{"compound": "BeO", "space_group": "F-43m", "observed": "BeO (P63mc): formation enthalpy -610 kJ/mol, or -3.16 eV/atom (298 K)", "method": "r2SCAN", "formation enthalpy [eV/atom]": -3.0}
{"compound": "Al8C2S5O3", "space_group": "P1, triclinic", "method": "HSE06", "formation enthalpy [eV/atom]": -1.4}
{"compound": "Fe3Co7", "space_group": "P-6m2, hexagonal", "method": "r2SCAN", "formation enthalpy [eV/atom]": 0.1}
{"compound": "Ta2Mo", "space_group": "I4/mmm, tetragonal", "method": "LDA", "remark": "doubtful: it includes the strain energy of another functional's geometry", "formation enthalpy [eV/atom]": -0.1}
{"compound": "Y2NBr3", "space_group": "C2/m, monoclinic", "method": "PBEsol", "formation enthalpy [eV/atom]": -2.0}
{"compound": "barium hexafluorohafnate", "space_group": "Cmme, orthorhombic", "method": "HSE06", "remark": "doubtful: two programs disagree under PBEsol", "formation enthalpy [eV/atom]": -4.1}
{"compound": "Cs2IrClBr5", "space_group": "I4mm, tetragonal", "method": "r2SCAN", "formation enthalpy [eV/atom]": -1.3}
{"compound": "Cd2Zn3S2Se3", "space_group": "Imm2", "method": "LDA", "remark": "doubtful: it includes the strain energy of another functional's geometry", "formation enthalpy [eV/atom]": -0.7}
{"compound": "ordered Ba0.2Sr0.8O", "space_group": "C2/m, monoclinic", "method": "MACE-MPA-0 (machine-learned potential)", "formation enthalpy [eV/atom]": -2.8}
{"compound": "MoGaO4", "space_group": "I4_1md, tetragonal", "method": "MS-PBEl", "remark": "doubtful: it includes the strain energy of another functional's geometry", "formation enthalpy [eV/atom]": -1.7}
{"compound": "W2AlInO8", "space_group": "Cm, monoclinic", "method": "HSE06", "formation enthalpy [eV/atom]": -2.2}
{"compound": "La5Tl3", "space_group": "I4/mcm, tetragonal", "method": "PET-OMAD-S (machine-learned potential)", "formation enthalpy [eV/atom]": -0.4}